Computed values

Q: What does r²SCAN+rVV10 shifted to the HSE06 gap give for C19H13N (P-1, triclinic)?
A: The onset of direct absorption at 1 per μm is 3.49 eV, the theoretical onset above band gap is 0.21 eV, the onset of direct absorption at 10 per μm is 3.89 eV, the direct absorption at 589 nm is 0.00 per μm and the efficiency of an ideal solar cell 0.5 μm thick by direct absorption is 1.3 %.

Q: What does r²SCAN+rVV10 shifted to the HSE06 gap give for PuIn2CsBr6 (P1, triclinic)?
A: The onset of direct absorption at 1 per μm is 2.92 eV, the theoretical onset above band gap is 0.19 eV, the onset of direct absorption at 10 per μm is 5.06 eV, the direct absorption at 589 nm is 0.00 per μm and the efficiency of an ideal solar cell 0.5 μm thick by direct absorption is 3.5 %.

Q: What does r²SCAN shifted to the HSE06 gap give for Pu2Te4O11Cl2 (P-1, triclinic)?
A: The onset of direct absorption at 1 per μm is 3.09 eV, the theoretical onset above band gap is 0.22 eV, the onset of direct absorption at 10 per μm is 4.72 eV, the direct absorption at 589 nm is 0.00 per μm and the efficiency of an ideal solar cell 0.5 μm thick by direct absorption is 3.5 %.

Task: estimate the r²SCAN shifted to the HSE06 gap+SOC result for Bi2GaAlO6 (P21/c).
Answer: onset of direct absorption at 1 per μm 3.37 eV, theoretical onset above band gap 0.27 eV, onset of direct absorption at 10 per μm 3.54 eV, direct absorption at 589 nm 0.00 per μm and efficiency of an ideal solar cell 0.5 μm thick by direct absorption 1.7 %

Q: What does r²SCAN+rVV10 shifted to the HSE06 gap give for C12H10MgO5S (C2/c)?
A: The onset of direct absorption at 1 per μm is 4.28 eV, the theoretical onset above band gap is 0.11 eV, the onset of direct absorption at 10 per μm is 4.30 eV, the direct absorption at 589 nm is 0.00 per μm and the efficiency of an ideal solar cell 0.5 μm thick by direct absorption is 0.0 %.

Q: What does r²SCAN+rVV10 shifted to the HSE06 gap give for C8H16N2O6S (C2/c, monoclinic)?
A: The onset of direct absorption at 1 per μm is 4.26 eV, the theoretical onset above band gap is 0.00 eV, the onset of direct absorption at 10 per μm is 4.27 eV, the direct absorption at 589 nm is 0.00 per μm and the efficiency of an ideal solar cell 0.5 μm thick by direct absorption is 0.0 %.

Task: estimate the r²SCAN+U shifted to the HSE06 gap result for U3O8 (Cmcm).
Answer: onset of direct absorption at 1 per μm 2.97 eV, theoretical onset above band gap 0.00 eV, onset of direct absorption at 10 per μm 4.24 eV, direct absorption at 589 nm 0.00 per μm and efficiency of an ideal solar cell 0.5 μm thick by direct absorption 2.6 %

Q: What does r²SCAN shifted to the HSE06 gap+SOC give for K3ICl2 (P-3m1, trigonal)?
A: The onset of direct absorption at 1 per μm is 4.99 eV, the theoretical onset above band gap is 0.52 eV, the onset of direct absorption at 10 per μm is 6.18 eV, the direct absorption at 589 nm is 0.00 per μm and the efficiency of an ideal solar cell 0.5 μm thick by direct absorption is 0.0 %.